Simulation summary

* L12 TaIr3 in No. 221, zirconium replacing tantalum, on 1 of 8 sublattice sites: PET-OMat-S (machine-learned potential) substitution energy -0.43 eV
* MgCd2HgS4 in I-42m, As substituting for S, 1 in 16: DFT-r2SCAN (remark: doubtful) substitution energy 2.48 eV
* L21 MnFe2Si, cobalt replacing silicon, on 1 of 8 sublattice sites: SevenNet-l3i5 (machine-learned potential) substitution energy 1.71 eV
* In5Sn2Bi5 in C2/m, Ge substituting for Bi (12-fold site), 1 in 15: WC (remark: doubtful: it includes the strain energy of another functional's geometry) substitution energy 0.47 eV
* zirconium titanium tin sulfide (Zr2TiSnS8) in No. 10, arsenic replacing sulfur (site 2 of 4), on 1 of 16 sublattice sites: rVV10 substitution energy 2.66 eV
* intermetallic MgLaCuGa in No. 216, silver replacing magnesium, on 1 of 8 sublattice sites: DFT-PBEsol substitution energy 0.30 eV
* 2H-copper aluminum oxide, tellurium replacing copper, on 1 of 8 sublattice sites: WC (remark: doubtful: it includes the strain energy of another functional's geometry) substitution energy 0.34 eV
* tin germanide (Sn3Ge13) in No. 8, antimony replacing tin (site 1 of 3), on 1 of 6 sublattice sites: DFT-r2SCAN (remark: doubtful) substitution energy 0.23 eV
* YRuCu in C2/m, Ca substituting for Y, 1 in 12: DFT-PBEsol substitution energy 0.70 eV
* intermetallic Fe5Al8 in No. 217, antimony replacing aluminum (12-fold site), on 1 of 16 sublattice sites: DFT-PBEsol substitution energy 1.95 eV
* copper mercury tin telluride (Cu2HgSnTe4) in No. 121, iodine replacing tellurium, on 1 of 16 sublattice sites: MACE-MPA-0 (machine-learned potential) substitution energy 0.06 eV
* intermetallic VNi2Al in No. 225, iron replacing nickel, on 1 of 16 sublattice sites: DFT-PBEsol substitution energy 0.05 eV